Simulation summary

When cubic LaFeGa3 (#221) is calculated with r²SCAN, the average Bader volume of La is 23.6 Å³, the average Bader volume of Fe is 14.0 Å³ and the average Bader volume of Ga is 20.3 Å³.

We ran r²SCAN on trigonal La2Ni4GaSi (#164) and found that its average Bader volume of La is 22.8 Å³, its average Bader volume of Ni is 15.6 Å³, its average Bader volume of Ga is 16.8 Å³ and its average Bader volume of Si is 18.2 Å³.

We ran r²SCAN on LaSc2ZrO (P4/mmm) and found that its average Bader volume of La is 26.1 Å³, its average Bader volume of Sc is 14.9 Å³, its average Bader volume of Zr is 34.5 Å³ and its average Bader volume of O is 12.5 Å³.

When orthorhombic Y2MnNiAl4 (#38) is calculated with r²SCAN, the average Bader volume of Y is 16.2 Å³, the average Bader volume of Mn is 23.3 Å³, the average Bader volume of Ni is 25.1 Å³ and the average Bader volume of Al is 16.7 Å³.

When orthorhombic Pd5Cu6Zn (#71) is calculated with r²SCAN, the average Bader volume of Pd is 15.7 Å³, the average Bader volume of Cu is 11.3 Å³ and the average Bader volume of Zn is 11.5 Å³.

We ran r2SCAN+rVV10 on C7H5CuN3O2 (Pnma) and found that its average Bader volume of Cu is 11.0 Å³, its average Bader volume of C is 10.1 Å³, its average Bader volume of O is 14.7 Å³, its average Bader volume of N is 13.8 Å³ and its average Bader volume of H is 6.3 Å³.

When tetragonal CsRbEu2Sb2 (#99) is calculated with r2SCAN+rVV10, the average Bader volume of Cs is 45.1 Å³, the average Bader volume of Rb is 35.5 Å³, the average Bader volume of Eu is 25.9 Å³ and the average Bader volume of Sb is 64.8 Å³.

We ran r2SCAN+rVV10 on rhombohedral K4Y3ScTe8 (#166) and found that its average Bader volume of K is 22.2 Å³, its average Bader volume of Y is 16.5 Å³, its average Bader volume of Sc is 12.4 Å³ and its average Bader volume of Te is 49.7 Å³.

We ran r²SCAN on tetragonal NiRuP (#129) and found that its average Bader volume of Ni is 11.0 Å³, its average Bader volume of Ru is 15.0 Å³ and its average Bader volume of P is 12.4 Å³.

We ran r²SCAN on tetragonal V3Ga (#123) and found that its average Bader volume of V is 12.7 Å³ and its average Bader volume of Ga is 17.2 Å³.

When orthorhombic YNbRh2Bi2 (#31) is calculated with r²SCAN, the average Bader volume of Y is 15.8 Å³, the average Bader volume of Nb is 16.5 Å³, the average Bader volume of Rh is 22.4 Å³ and the average Bader volume of Bi is 28.5 Å³.

We ran r2SCAN+rVV10 on monoclinic C6H18O6OsP3S6 (#15) and found that its average Bader volume of Os is 15.6 Å³, its average Bader volume of H is 6.6 Å³, its average Bader volume of C is 9.1 Å³, its average Bader volume of P is 6.5 Å³, its average Bader volume of O is 14.5 Å³ and its average Bader volume of S is 29.0 Å³.